DFT results

formula; symmetry; system; functional; result
sodium hafnium oxide Na2HfO3; C2/m, No. 12; -; r2SCAN; volume per atom 12.2 Å^3/atom
Sn2PbGeTe4; Cm, No. 8; -; r2SCAN+rVV10; "modulus of elasticity in shear 21.9 GPa; Young's modulus 54.2 GPa"
Pd2AgZn; I4/mmm; (331) surface; r2SCAN; specific surface energy 1.39 J m-2
GaCdTlCs2Se4; P2_12_12_1, No. 19; -; HSE06; total magnetic moment per atom 0.00 μ_B/atom